DFT results

K₂NbBiO₆ (Fm3̄m, no. 225)
functional: r²SCAN
remark: doubtful: it includes the strain energy of another functional's geometry
energy of formation: -1.97 eV/atom

MgCd₃Hg₃Te₇ (R3m, no. 160)
functional: PBEsol
energy of formation: -0.34 eV/atom

Ba₂PbAs₂ (Cmc2₁, no. 36)
functional: PBEsol
energy of formation: -0.83 eV/atom

ordered In₀.₅Ga₀.₅S₀.₅Se₀.₅ (R3m, no. 160)
functional: PBE+D3
energy of formation: -0.63 eV/atom

SnCl₅, two-dimensional structure
functional: r²SCAN
remark: doubtful: it includes the strain energy of another functional's geometry
energy of formation: -0.42 eV/atom

cubic ZrO₂
functional: LDA
energy of formation: -3.87 eV/atom
expt.: ZrO2 (monoclinic, P21/c): formation enthalpy -1094.8 kJ/mol (298 K)

ZrSnTe4 (P3m1)
functional: PBE
remark: doubtful: it includes the strain energy of another functional's geometry
energy of formation: -0.47 eV/atom

InGa2N2As (Cm)
functional: r2SCAN+D3(BJ)
remark: doubtful: it includes the strain energy of another functional's geometry
energy of formation: -0.30 eV/atom

ordered Al₀.₅In₀.₅P (P3m1, no. 156)
functional: PET-OMAD-S (machine-learned potential)
energy of formation: -0.17 eV/atom

HfNbNi₂ (P4/mmm, no. 123)
functional: PBEsol
energy of formation: -0.22 eV/atom

Hf₂Zr₂NbN₅ (R3m, no. 160)
functional: SevenNet-0 (machine-learned potential)
energy of formation: -1.60 eV/atom

Sn3Si5 (C2/c)
functional: PW91
remark: doubtful: it includes the strain energy of another functional's geometry
energy of formation: 0.11 eV/atom

SbNbS4 (Cmmm)
functional: LDA
energy of formation: -0.57 eV/atom

Li2AuGe (F-43m)
functional: PBE+D3(BJ)
energy of formation: -0.56 eV/atom

4H-SiC, initial symmetry P63mc
functional: revTPSS
remark: doubtful: it includes the strain energy of another functional's geometry
energy of formation: -0.37 eV/atom
expt.: formation enthalpy -66.6 kJ/mol (4H)

In3Ga2Sb3As2 (Imm2)
functional: PBE
energy of formation: -0.18 eV/atom